{"compound": "GeSb2Se2Te2", "space_group": "R3m, #160", "system": "two-dimensional (2D) nanosheet, 2 layers", "method": "HSE06", "remark": "doubtful", "CBM depth below vacuum [eV]": 4.53}
{"compound": "zinc-blende mercury selenide", "system": "(1 1 0) surface plane, 13.1 Å film", "method": "optB88-vdW", "CBM depth below vacuum [eV]": 5.30}
{"compound": "rock-salt ScN", "space_group": "Fm-3m", "system": "(001) surface, 6.8 Å film", "method": "r2SCAN+D3(BJ)-ATM", "CBM depth below vacuum [eV]": 3.08}
{"compound": "ZrO2", "system": "(010) film, about 8 Å thick, with W for the outermost Zr", "method": "PBEsol", "CBM depth below vacuum [eV]": 4.13}
{"compound": "In2GaAl2P5", "space_group": "R3m, #160", "system": "(11-20) surface plane, 8.0 Å film", "method": "BLYP", "CBM depth below vacuum [eV]": 3.78}
{"compound": "BAs", "space_group": "P63/mmc", "system": "sheet, 4 layers", "method": "optB88-vdW", "CBM depth below vacuum [eV]": 4.98}
{"compound": "zircon-type ZrSiO4", "system": "(1 1 0) surface plane, 9.4 Å film", "method": "PBEsol", "CBM depth below vacuum [eV]": 3.54}
{"compound": "layered hexagonal aluminum nitride", "system": "(0001) surface plane, 12.6 Å film", "method": "HSE06@PBE", "CBM depth below vacuum [eV]": 1.69, "experiment": "AlN (wurtzite, P63mc): electron affinity 1.9 eV (298 K)"}
{"compound": "NaHFCl", "space_group": "R3m", "system": "(11-20) surface, 10.2 Å film", "method": "PW91", "CBM depth below vacuum [eV]": 2.22}
{"compound": "InGaSSe", "space_group": "P3m1, #156", "system": "two-dimensional (2D) nanosheet, 4 layers", "method": "PBE+D3", "remark": "doubtful", "CBM depth below vacuum [eV]": 5.47}
{"compound": "BiSbSe3", "system": "sheet", "method": "HSE06", "CBM depth below vacuum [eV]": 4.91}
{"compound": "ordered Mo0.5W0.5Se2", "space_group": "C2/m, #12", "system": "two-dimensional (2D) nanosheet, 1 layer", "method": "PBE+D3(BJ)", "CBM depth below vacuum [eV]": 3.65}
{"compound": "ordered Ga0.6Al0.4As", "space_group": "Imm2, #44", "system": "(1 0 0) surface plane, 6.1 Å film", "method": "SCAN", "CBM depth below vacuum [eV]": 4.85}
{"compound": "high-pressure cubic palladium(II) fluoride", "system": "(0 0 1) surface plane, 10.5 Å film", "method": "PBEsol", "remark": "doubtful: the cells may differ in a second way, such as a distortion that only some of them made, so their differences needn't come from the stated change", "CBM depth below vacuum [eV]": 6.11}
{"compound": "Cs2AgCuO2", "space_group": "C2/m, #12", "system": "(0 1 0) surface plane, 5.9 Å film", "method": "revPBE", "CBM depth below vacuum [eV]": 0.32}
{"compound": "In2GaAlN4", "space_group": "Cm, #8", "system": "(0 1 0) surface plane, 8.4 Å film", "method": "BLYP", "CBM depth below vacuum [eV]": 4.16}
{"compound": "InGaAlSb3", "space_group": "P3m1", "system": "(11-20) surface, 6.6 Å film", "method": "PBE+D3(BJ)", "CBM depth below vacuum [eV]": 4.48}
{"compound": "Al2O3 (alumina)", "system": "slab model of the (100) surface, about 12 Å thick", "method": "PBEsol", "CBM depth below vacuum [eV]": 2.60}
{"compound": "Ge2SiC", "space_group": "P3m1, #156", "system": "(11-20) surface plane, 7.1 Å film", "method": "PBEsol", "CBM depth below vacuum [eV]": 4.57}
{"compound": "high-temperature lanthanum borate", "system": "(0 1 0) surface plane, 10.3 Å film", "method": "PBE", "CBM depth below vacuum [eV]": 2.74}
{"compound": "ZnSiN2 (zinc silicon nitride)", "space_group": "R3m, #160", "system": "(11-20) surface plane, 7.6 Å film", "method": "PBE", "CBM depth below vacuum [eV]": 4.25}
{"compound": "ZnWO4 (zinc tungstate)", "system": "slab model of the (001) surface, about 7 Å thick", "method": "PBEsol", "CBM depth below vacuum [eV]": 5.43}
{"compound": "PbSnSeS", "system": "two-dimensional (2D) nanosheet", "method": "r²SCAN", "remark": "doubtful", "CBM depth below vacuum [eV]": 2.51}
{"compound": "tetragonal silver gallium sulfide", "system": "(1 1 0) surface plane, 8.2 Å film", "method": "PBE+D3(BJ)", "CBM depth below vacuum [eV]": 4.36}
{"compound": "B1 lithium chloride", "system": "(1 1 0) surface plane, 8.9 Å film", "method": "r²SCAN", "CBM depth below vacuum [eV]": 1.15}
{"compound": "vacancy-ordered double perovskite rubidium hexachlorotellurate", "system": "(1 1 1) surface plane, 12.2 Å film", "method": "HSE06@PBE", "CBM depth below vacuum [eV]": 3.24}
{"compound": "CdZn2O3", "space_group": "P3m1", "system": "(11-20) surface, 10.1 Å film", "method": "PBE", "CBM depth below vacuum [eV]": 4.96}
{"compound": "GaAlNP", "space_group": "Cm, #8", "system": "(0 1 0) surface plane, 8.7 Å film", "method": "PBE+D3", "CBM depth below vacuum [eV]": 3.92}
{"compound": "ordered InSe0.5S0.5", "space_group": "P6_3mc, #186", "system": "two-dimensional (2D) nanosheet, 1 layer", "method": "r²SCAN", "remark": "doubtful", "CBM depth below vacuum [eV]": 4.38}
{"compound": "YAlO3 (yttrium orthoaluminate)", "space_group": "R-3c, #167", "system": "(11-20) surface plane, 10.5 Å film", "method": "r²SCAN", "CBM depth below vacuum [eV]": 2.05}
{"compound": "CdAs2O6 (cadmium metaarsenate)", "space_group": "P-31m, #162", "system": "(11-20) surface plane, 7.3 Å film", "method": "AM05", "CBM depth below vacuum [eV]": 5.91}
{"compound": "Hf2SnS6", "space_group": "C2/m, #12", "system": "two-dimensional (2D) nanosheet, 1 layer", "method": "HSE06@PBE", "CBM depth below vacuum [eV]": 5.18}